compound; symmetry; system; functional; remark; result
amorphous HfO2 surface with OH at an areal density of 6.7 nm⁻²; -; "C atom (bonded to H and 2 C; one of 5 alike) of intact adsorbed aniline, areal coverage of 0.84 per square nanometer"; r2SCAN+rVV10; one small patch, and a learned potential made the glass; "bond length C-H 1.09 Å; bond length C-C 1.39 Å; height above the adsorbate-free surface's top heavy atom 0.3 Å"
WSi2; I4/mmm, No. 139; freestanding (001) thin film (t = 0.39 nm), 3 atomic planes, Si termination top and bottom, bulk-truncated d12(Si–W) = 1.29 Å, 300 K, I ∥ [010]; PBEsol + non-self-consistent spin-orbit coupling on rescaled r2SCAN geometries; "not checked against measurements; a lower magnetic state may have been missed"; "ballistic conductance per width (Fermi level shifted by -0.2 eV) 6.59 G₀/nm; ballistic conductance per width (Fermi level shifted by -0.1 eV) 7.11 G₀/nm; ballistic conductance per width (Fermi level shifted by +0.1 eV) 5.00 G₀/nm; ballistic conductance per width (Fermi level shifted by +0.2 eV) 5.18 G₀/nm"
Co (0001), bare; -; "reaction [C5H7O2]* + MoO2Cl2 → Cl* + [C5H7O2]MoO2Cl* at a full inhibitor layer of acetylacetone (enol) (bound by Hacac → C5H7O2* + ½ H2; 2.7 per nm²), 1.47 nm² surface unit cell"; r2SCAN+rVV10; "not checked against measurements; a structure isn't fully relaxed; from a constrained structure, not a true saddle"; transition-state energy (relative to the separated reactants) -0.02 eV
4H-SiC; P6_3mc, No. 186; complex formed by H at an interstitial site and a C-on-Si antisite, 4H polytype, charge -1, Cs symmetry, local vibrational mode: the 3rd highest of 3, a bend or wag of H across its bond to C; RPBE at r2SCAN's lattice; -; harmonic wavenumber 1306 cm-1
nitrogen adatom on carbon-precovered rhodium (111) (4.0 × 10¹⁴ C atoms/cm²); -; 1.01 nm² surface supercell; r2SCAN+rVV10//rev-vdW-DF2; "the same calculation in rev-vdW-DF2 missed its lab check on clean surfaces; the slab's lower magnetic state isn't used"; "formation energy (against NH3(g) and H2(g)) 0.91 eV; change in adsorption energy from the clean surface (positive if weaker) 0.56 eV"
reaction MoH2(EtCp)2(g) + 7 HCHO(g) → Mo(s) + 7 C2H2(g) + 7 CO(g) + 10 H2(g); -; -; ωB97M-V with measured sublimation enthalpies; this method missed its lab check; reaction enthalpy at 298 K 15.56 eV
layered hexagonal (held flat) AlN with Mg on 4.17% of the cation sites and Sn on 4.17% of the cation sites; -; stress-free, one quasi-random Al44Mg2Sn2N48 cell; HSE06 on r2SCAN+rVV10 geometries; not checked against measurements; "highest filled level relative to the wurtzite phase's (aligned at the anions) 1.04 eV; lowest empty level relative to the wurtzite phase's (aligned at the anions) 0.37 eV"
HCl adsorbed on hydroxylated monoclinic ZrO2(001), with 7.5 bridging OH per nm²; -; coverage 0.93 per nm², reacted: split into Cl (on Zr) and H (on O), 1 Cl-H bond opened; r2SCAN+rVV10; "not checked against measurements; other products may be lower"; reactive adsorption energy from the gas (negative if exothermic) -1.54 eV
the gas-phase dissociative ionization e⁻ + PbF → Pb⁺ + F + 2 e⁻; -; -; r2SCAN-D4//ωB97X-D3(BJ); not checked against measurements; thermochemical threshold energy at 0 K 11.29 eV
anatase TiO2 with 1 Ti replaced by Hf in a supercell of 8 formula units; -; (101) film at +2% biaxial strain, space group P1, the ideal anatase cell's axes, single domain at 0 K and fixed strain; DFT-PBEsol; "the same calculation in r2SCAN+rVV10 missed its lab check; the cell is polar, so this may be a frozen ferroelectric's response; r2SCAN+rVV10 missed a lab check of how strain shifts anatase's soft mode"; "polarization induced by 1 MV/cm (normal to the film, in the softer sense) 4.84 μC/cm²; energy density stored at 1 MV/cm (normal to the film, in the softer sense) 2.38 J/cm³"
gas-phase dissociative ionization e⁻ + TiF4(SMe2) → TiF4 + Me2S⁺ + 2 e⁻; -; -; r2SCAN-D4//ωB97X-D3(BJ); not checked against measurements; thermochemical threshold energy at 0 K 8.96 eV
one In atom on a perfect hexagonal SiO2 bilayer sheet without a substrate; -; -; HSE06+rVV10 on r2SCAN+rVV10 geometries; not checked against measurements; barrier to pass through the sheet from where it lands 1.38 eV
the gas-phase reaction BH2I → BHI + H; -; -; RPBE//PBE0-D3(BJ); not checked against measurements; reaction enthalpy at 298 K 404.2 kJ/mol
two-atom system of uncharged K and Xe in free space; -; lowest-lying state found, measured from the free-atom dissociation limit; scalar-relativistic MP2; not checked against measurements; "interaction energy (0.9 Å apart) 280.3 eV; interaction energy (1 Å apart) 196.7 eV; interaction energy (1.1 Å apart) 139.2 eV; interaction energy (1.2 Å apart) 98.63 eV; interaction energy (1.3 Å apart) 70.80 eV; interaction energy (1.4 Å apart) 52.19 eV"
the gas-phase ligand exchange ZrCl4 + Zn(C2H5)2 → Zr(C2H5)Cl3 + Zn(C2H5)Cl; -; -; ωB97X-D3(BJ); -; "Zr-C distance (new bond in the first product) 2.15 Å; Zr-C Mayer bond order (new bond in the first product) 1.04; Hirshfeld charge on the Zr in the first product 0.61 e; Zn-Cl distance (new bond in the second product) 2.11 Å; Zn-Cl Mayer bond order (new bond in the second product) 1.02; Hirshfeld charge on the Zn in the second product 0.50 e"
anatase-type TiO2 with Ti-site co-doping by 1 In and 1 Ta per 8 formula units; -; energetically preferred among sampled configurations, mechanically free, P2 structure, axes a ≤ b of the anatase parent cell; DFT-PBEsol; "not checked against measurements; its symmetry isn't settled"; "lattice constant a 3.808 Å; lattice constant b 3.808 Å; lattice constant c 9.876 Å; volume per formula unit 35.81 Å³"
shandite-type In2Ni3S2; -; structure optimized with r2SCAN; DFT-HSE06; -; "ballistic conductance per area (across the (0001) plane) 0.250 ×10¹⁵ S/m²; ballistic conductance per area (across the (10-10) plane) 0.374 ×10¹⁵ S/m²; ballistic conductance per area (across the (11-20) plane) 0.389 ×10¹⁵ S/m²; ballistic conductance per area (across the (10-11) plane) 0.370 ×10¹⁵ S/m²"
low-density amorphous structure of InGaZnO4 at 5.24 grams per cubic centimetre; -; "In atom (neighbours O at 2.06, 2.13, 2.28, 2.32 and 2.48 Å; H at 1.80 Å; nearest metal Ga at 3.01 Å; 1.8 Å from the defect) at interstitial H (charge -1; as H on metal; nearest metals In at 1.8 Å, Zn at 2.7 Å, Zn at 2.7 Å, Ga at 2.9 Å and Ga at 3.3 Å)"; LAK ΔSCF on r2SCAN geometries; "not checked against measurements; a learned potential made the glass; usually not the lowest form at this charge; without the cell's charged background, about 0.2 eV higher per unit of positive charge"; core-level In 3d binding-energy shift (relative to its element's mean in the defect-free film) -0.45 eV
Cu (111), bare; -; "reaction Ru(tmm)(CO)3 → Ru(tmm)(CO)2* + CO* (Ru(tmm)(CO)3 = tricarbonyl(trimethylenemethane)ruthenium) at a full inhibitor layer of hexanethiol (bound by HexSH → C6H13S* + ½ H2; 6.1 per nm²), less one molecule per cell,, supercell area 1.48 nm², p_gas = 10 Pa"; transition-state theory on rev-vdW-DF2//r2SCAN+rVV10; "not checked against measurements; an unconfirmed saddle; the inhibitors move aside, over an unknown barrier; the product can fall back, so it assumes a further step that takes 1 s; with estimated vibrations"; "log10 of the net rate per site in s⁻¹, ignoring competing reactions (150 °C) -43.8; log10 of the net rate per site in s⁻¹, ignoring competing reactions (250 °C) -38.0; log10 of the net rate per site in s⁻¹, ignoring competing reactions (350 °C) -34.0"
interstitial O in amorphous In-Ga-Zn oxide (In:Ga:Zn = 3:1:2); -; at a site where it rests at charge 0 as a peroxide ion, with O bonded to Zn at 2.16 Å, In at 2.21 Å, In at 2.40 Å, and O bonded to In at 2.12 Å, In at 2.25 Å; DFT-HSE06; "a learned potential made the glass; not checked against measurements, and a related check on crystals missed; a single hole may be bound too weakly; one site in one model; includes a lasting rearrangement of the glass"; effective correlation energy U -0.77 eV
aqueous reaction of NH3 with Si(NH2)2(OH)–NHSiH3 (a molecular model of silicon nitride) to cleave the Si–N linkage; -; associative pathway, 3 additional explicit waters, etchant concentration 1 mol/L; ωB97M-V/SMD//B3LYP-D4; "this method missed its lab check; the change with temperature is unreliable; ωB97M-V's Si-N barriers are far below those from measured etch rates"; "Gibbs energy barrier at 80 °C (largest rise from the reactants or any minimum reached first) 104.2 kJ/mol; log10 of the Eyring rate per bond in s⁻¹ (80 °C, 1 mol/L of etchant) -2.5"
alpha-GaN; -; complex formed by H at an interstitial site and a Sc dopant on a Ga site, charge +1, Cs symmetry, local vibrational mode: the 4th highest of 5, mostly of atoms other than the defect's H, in a phonon gap; DFT-r2SCAN; its lab check passed, but had no case like this; "harmonic wavenumber 507 cm-1; harmonic wavenumber (D in place of the defect's H) 496 cm-1; harmonic wavenumber (¹⁵N in place of ¹⁴N at an N 1.02 Å from the defect's H) 496 cm-1"
α-quartz SiO2; -; complex formed by a Sn dopant on a Si site and a C dopant on an O site, charge -1, C1 symmetry, local vibrational mode: the only one, mainly a stretch of Si-C, in a phonon gap; PBEsol at r2SCAN's lattice; its lab check passed, but had no case like this; harmonic wavenumber 914 cm-1
rutile SnO2; P42/mnm; Al on Sn's site next to F on O's site, charge 0, atom: O with 1 Al at 1.93 Å and 2 Sn at 2.06 to 2.07 Å, 1.9 Å from the defect; PBEsol ΔSCF on r2SCAN geometries; such values missed their lab check; core-level O 1s binding-energy shift (relative to the perfect crystal) -0.31 eV